Calculated properties

| Formula | Space group | Method | Remark | Relative change in magnetic moment per unit volumetric strain, (dM/M)/(dV/V) | Inverse volume compressibility [GPa] |
|---|---|---|---|---|---|
| IrLa₃Ge₃ | C2/m | r2SCAN meta-GGA | - | 0.25 | 75.8 |
| Sc10Sb3Te3 | P-62m | r2SCAN meta-GGA | - | 1.15 | 76.9 |
| MnCu₂AgSe₄ | I-42m | r2SCAN meta-GGA | - | 1.13 | 61.6 |
| AgSr₆N | C2/m | r²SCAN+rVV10 | - | 0.04 | 18.1 |
| AlLa₂Ca | P4/mmm | r2SCAN meta-GGA | - | 1.19 | 27.2 |
| Co₇Sc₄Si₆ | Im-3m | r2SCAN meta-GGA | - | 5.58 | 158 |
| AuPd₂V | Pmmm | r2SCAN meta-GGA | - | 1.21 | 169 |
| ZnNi₈Co₂ | C2/m | r2SCAN meta-GGA | - | 0.77 | 206 |
| Ru₂MnAs | Fm-3m | r2SCAN meta-GGA | - | 0.56 | 224 |
| Ga₃Mn | P4₂/mnm | r2SCAN meta-GGA | - | 2.67 | 80.3 |
| Ca6In2O | Fm-3m | r2SCAN meta-GGA | - | 0.72 | 36.8 |
| Co5Ni3 | I-4m2 | r2SCAN meta-GGA | - | 0.43 | 223 |
| AlZnV₂ | P4/mmm | r2SCAN meta-GGA | - | 1.85 | 117 |
| In₂CoSc₃ | P4/mmm | r2SCAN meta-GGA | - | 0.83 | 80.5 |
| Ag₂NiMg₃ | P4/mmm | r2SCAN meta-GGA | - | 4.31 | 76.7 |
| Co₂Hf₂Si | Cmmm | r2SCAN meta-GGA | - | 3.97 | 131 |
| Ti₄GeBi₂ | I4/mcm | r2SCAN meta-GGA | - | 3.92 | 84.3 |
| Sn₂CoDy | P-1 | r2SCAN meta-GGA | 4f moments left out | 2.05 | 77.1 |
| In₃Co₂Zr₃ | P-62m | r2SCAN meta-GGA | - | 1.76 | 114 |
| YMn6Si6 | P6/mmm | r2SCAN meta-GGA | - | 1.06 | 155 |
| Ag2FeO4 | Fddd | r²SCAN+U | - | 0.09 | 76.3 |
| FeTi₃P₆O₂₄ | R3 | r²SCAN+U | - | 0.07 | 42.6 |
| Pd₂Ni₅Fe₂ | C2/m | r2SCAN meta-GGA | - | 0.45 | 198 |
| MoVAs₂ | Pmc2₁ | r2SCAN meta-GGA | - | 4.31 | 128 |
| Co2Al | Cmmm | r2SCAN meta-GGA | - | 0.70 | 185 |
| Pb₃Eu₅ | I4/mcm | r2SCAN meta-GGA | - | 0.01 | 30.8 |
| TaFeGa | Imma | r2SCAN meta-GGA | - | 1.29 | 188 |
| ScZr2In3 | Cmmm | r2SCAN meta-GGA | - | 1.65 | 87.7 |
| CuCa₂SrBa | P4/mmm | r2SCAN meta-GGA | - | 0.14 | 18.4 |
| Mn₂Se₃S | P-3m1 | r²SCAN+rVV10 | - | 0.08 | 27.8 |
| Y₆Si₂C | P2₁/c | r2SCAN meta-GGA | - | -0.40 | 63.8 |
| Fe₄TaHf₃ | P4/mmm | r2SCAN meta-GGA | - | 2.56 | 171 |